First-principles data

Calculations on ScNiIn (Pmma) with DFT (r2SCAN) yield a relative spread of the superconducting gap Δ$_k$ across the Fermi surface in r2SCAN of 41 %, a r2SCAN superconducting coherence length in the clean limit of 189 nm, a London magnetic penetration depth of the defect-free crystal from r2SCAN of 78 nm, a twice the first moment of the Eliashberg function α²F(ω) of 160 meV² and a logarithmic moment ω$_{log}$ of the Eliashberg spectral function at the r2SCAN level of 13.1 meV.
Calculations on Zr$_4$CuO$_2$ (Cmcm) with DFT (r2SCAN) yield a relative spread of the superconducting gap Δ$_k$ across the Fermi surface in r2SCAN of 86 %, a r2SCAN superconducting coherence length in the clean limit of 216 nm, a London magnetic penetration depth of the defect-free crystal from r2SCAN of 73 nm, an electron–phonon coupling constant times mean square phonon energy in r2SCAN of 334 meV², a logarithmic moment ω$_{log}$ of the Eliashberg spectral function at the r2SCAN level of 19.5 meV and a depairing critical current density in the clean limit of 8.8 MA/cm².
Calculations on Tb$_6$In$_2$C (Fm$\bar{3}$m) with DFT (r2SCAN) yield a relative spread of the superconducting gap Δ$_k$ across the Fermi surface in r2SCAN of 38 %, a r2SCAN superconducting coherence length in the clean limit of 115 nm, a London magnetic penetration depth of the defect-free crystal from r2SCAN of 100 nm, an electron–phonon coupling constant times mean square phonon energy in r2SCAN of 117 meV² and a logarithmic average phonon frequency ω$_{log}$ of 11.0 meV.
Calculations on ZrTi$_3$N$_4$ (Cmmm) with DFT (r2SCAN) yield a relative spread of the superconducting gap Δ$_k$ across the Fermi surface in r2SCAN of 35 %, a r2SCAN superconducting coherence length in the clean limit of 39 nm, a London magnetic penetration depth of the defect-free crystal from r2SCAN of 37 nm, an electron–phonon coupling constant times mean square phonon energy in r2SCAN of 1196 meV² and a logarithmic moment ω$_{log}$ of the Eliashberg spectral function at the r2SCAN level of 29.8 meV.
Calculations on Tb2Pt3Al5 (Cmc21) with DFT (r2SCAN) yield a relative spread of the superconducting gap Δ$_k$ across the Fermi surface in r2SCAN of 53 %, a r2SCAN superconducting coherence length in the clean limit of 416 nm, a London magnetic penetration depth of the defect-free crystal from r2SCAN of 69 nm, a twice the first moment of the Eliashberg function α²F(ω) of 168 meV² and a logarithmic moment ω$_{log}$ of the Eliashberg spectral function at the r2SCAN level of 11.7 meV.
With DFT (r2SCAN), we obtain for YAuZn$_4$ (P$\bar{6}$m2) a relative spread of the superconducting gap Δ$_k$ across the Fermi surface in r2SCAN of 55 %, a r2SCAN superconducting coherence length in the clean limit of 293 nm, a London magnetic penetration depth of the defect-free crystal from r2SCAN of 50 nm, a twice the first moment of the Eliashberg function α²F(ω) of 86.7 meV² and a logarithmic moment ω$_{log}$ of the Eliashberg spectral function at the r2SCAN level of 9.4 meV.
Calculations on NbGe$_2$ (P6$_2$22) with DFT (r2SCAN) yield a relative spread of the superconducting gap Δ$_k$ across the Fermi surface in r2SCAN of 22 %, a r2SCAN superconducting coherence length in the clean limit of 49 nm, a London magnetic penetration depth of the defect-free crystal from r2SCAN of 74 nm, an electron–phonon coupling constant times mean square phonon energy in r2SCAN of 324 meV² and a logarithmic average phonon frequency ω$_{log}$ of 20.0 meV.
Calculations on L21 ScAu$_2$In with DFT (r2SCAN) yield a relative spread of the superconducting gap Δ$_k$ across the Fermi surface in r2SCAN of 57 %, a r2SCAN superconducting coherence length in the clean limit of 454 nm, a London magnetic penetration depth of the defect-free crystal from r2SCAN of 41 nm, an electron–phonon coupling constant times mean square phonon energy in r2SCAN of 70 meV² and a logarithmic moment ω$_{log}$ of the Eliashberg spectral function at the r2SCAN level of 6.2 meV.
With DFT (r2SCAN), we obtain for SmPdGe (Pnma) a relative spread of the superconducting gap Δ$_k$ across the Fermi surface in r2SCAN of 53 %, a r2SCAN superconducting coherence length in the clean limit of 122 nm, a London magnetic penetration depth of the defect-free crystal from r2SCAN of 70 nm, an electron–phonon coupling constant times mean square phonon energy in r2SCAN of 97 meV² and a logarithmic average phonon frequency ω$_{log}$ of 10.2 meV.
Calculations on Zr$_6$N$_2$H (Pnnm) with DFT (r2SCAN) yield a relative spread of the superconducting gap Δ$_k$ across the Fermi surface in r2SCAN of 45 %, a r2SCAN superconducting coherence length in the clean limit of 107 nm, a London magnetic penetration depth of the defect-free crystal from r2SCAN of 107 nm, an electron–phonon coupling constant times mean square phonon energy in r2SCAN of 466 meV², a logarithmic moment ω$_{log}$ of the Eliashberg spectral function at the r2SCAN level of 21.1 meV and a thermodynamic critical field H$_c$ at 0 K of 22 mT.
Calculations on Sc$_5$Ni$_2$ (C2/c) with DFT (r2SCAN) yield a relative spread of the superconducting gap Δ$_k$ across the Fermi surface in r2SCAN of 23 %, a r2SCAN superconducting coherence length in the clean limit of 29 nm, a London magnetic penetration depth of the defect-free crystal from r2SCAN of 144 nm, a twice the first moment of the Eliashberg function α²F(ω) of 205 meV² and a logarithmic moment ω$_{log}$ of the Eliashberg spectral function at the r2SCAN level of 14.0 meV.
Calculations on Zr$_5$O$_2$N (C2/c) with DFT (r2SCAN) yield a relative spread of the superconducting gap Δ$_k$ across the Fermi surface in r2SCAN of 30 %, a r2SCAN superconducting coherence length in the clean limit of 161 nm, a London magnetic penetration depth of the defect-free crystal from r2SCAN of 124 nm, an electron–phonon coupling constant times mean square phonon energy in r2SCAN of 451 meV² and a logarithmic average phonon frequency ω$_{log}$ of 25.0 meV.
Calculations on NdB (Cmcm) with DFT (r2SCAN) yield a relative spread of the superconducting gap Δ$_k$ across the Fermi surface in r2SCAN of 97 %, a r2SCAN superconducting coherence length in the clean limit of 441 nm, a London magnetic penetration depth of the defect-free crystal from r2SCAN of 49 nm, an electron–phonon coupling constant times mean square phonon energy in r2SCAN of 452 meV² and a logarithmic moment ω$_{log}$ of the Eliashberg spectral function at the r2SCAN level of 15.5 meV.
Calculations on Ta2V3Si (P63/mmc) with DFT (r2SCAN) yield a relative spread of the superconducting gap Δ$_k$ across the Fermi surface in r2SCAN of 36 %, a r2SCAN superconducting coherence length in the clean limit of 21 nm, a London magnetic penetration depth of the defect-free crystal from r2SCAN of 78 nm, a twice the first moment of the Eliashberg function α²F(ω) of 463.7 meV² and a logarithmic moment ω$_{log}$ of the Eliashberg spectral function at the r2SCAN level of 19.2 meV.
Calculations on Sc$_2$Pt$_3$Ga$_5$ (Cmc2$_1$) with DFT (r2SCAN) yield a relative spread of the superconducting gap Δ$_k$ across the Fermi surface in r2SCAN of 34 %, a r2SCAN superconducting coherence length in the clean limit of 330 nm, a London magnetic penetration depth of the defect-free crystal from r2SCAN of 65 nm, a twice the first moment of the Eliashberg function α²F(ω) of 118 meV² and a logarithmic moment ω$_{log}$ of the Eliashberg spectral function at the r2SCAN level of 10.1 meV.
Calculations on Sc$_2$HfS$_4$ (Cmmm) with DFT (r2SCAN) yield a relative spread of the superconducting gap Δ$_k$ across the Fermi surface in r2SCAN of 130 %, a r2SCAN superconducting coherence length in the clean limit of 114 nm, a London magnetic penetration depth of the defect-free crystal from r2SCAN of 61 nm, an electron–phonon coupling constant times mean square phonon energy in r2SCAN of 271 meV², a logarithmic moment ω$_{log}$ of the Eliashberg spectral function at the r2SCAN level of 13.2 meV and a depairing critical current density in the clean limit of 24.1 MA/cm².